First-principles data

Calculations on orthorhombic SnGe₂SiO₈ (Cmm2) with DFT (LDA) yield an E_f of -2.17 eV/atom.

With DFT-PBE, we obtain for tetragonal PbMg₂AsBr₃ (P4/mmm) an E_f of -0.95 eV/atom.

With DFT-r2SCAN, we obtain for wurtzite GaN an E_f of -0.61 eV/atom. Experiment gives it a formation enthalpy of -37.7 kcal/mol, or -0.817 eV/atom (standard heat of formation extracted from N2 equilibrium pressure curve, equilibrium N2 pressure).

Calculations on L12 Pt₃Pd with PET-OMat-S (machine-learned potential) yield an E_f of -0.04 eV/atom.

With optB88-vdW, we obtain for hexagonal BaNa₄CS (P6̄m2) (remark: doubtful: it includes the strain energy of another functional's geometry) an E_f of 0.01 eV/atom.

Calculations on Al6PAs3Sb2 (Pmm2) with DFT-r2SCAN (remark: doubtful: it includes the strain energy of another functional's geometry) yield an E_f of -0.48 eV/atom.

With MACE-MPA-0 (machine-learned potential), we obtain for orthorhombic Ge₂BiSb₃S₈ (C222) an E_f of -0.16 eV/atom.

Calculations on orthorhombic AlPTe₄ (I222) with DFT (LDA) (remark: doubtful: it includes the strain energy of another functional's geometry) yield an E_f of 0.03 eV/atom.

With DFT-r2SCAN, we obtain for monoclinic Sn₄SiGeP₈ (Pm) an E_f of 0.19 eV/atom.

With r2SCAN+rVV10, we obtain for tetragonal Al₂GaMn₂Si (P4mm) (remark: doubtful: it includes the strain energy of another functional's geometry) an E_f of -0.24 eV/atom.

With PBE+D3(BJ), we obtain for trigonal NbWS₂Te₂ (P3m1) an E_f of -0.62 eV/atom.

Calculations on monoclinic VTaO₅ (Pm) with DFT-r2SCAN (remark: doubtful: it includes the strain energy of another functional's geometry) yield an E_f of -2.71 eV/atom.

With r2SCAN+rVV10, we obtain for CuGeSe2 (P4mm) (remark: doubtful: it includes the strain energy of another functional's geometry) an E_f of 0.05 eV/atom. Experiment gives CuGeSe2 (phase not stated) a formation enthalpy of -0.334 eV/atom (298 K, EMF).

Calculations on monoclinic Bi₆Se₂Te₇ (C2/m) with DFT (LDA) (remark: doubtful: it includes the strain energy of another functional's geometry) yield an E_f of -0.21 eV/atom.

Calculations on hexagonal MoN (P6₃/mmc) with PET-OMat-S (machine-learned potential) yield an E_f of -0.48 eV/atom. As measured, MoN (phase not stated) has a formation enthalpy of -17 kcal/mol.

Calculations on Sn3S2Se4 (P-3m1) with PBE+D3(BJ) yield an E_f of -0.41 eV/atom.